* marcasite iron disulfide: DFT (PBEsol) theoretical band gap 0.87 eV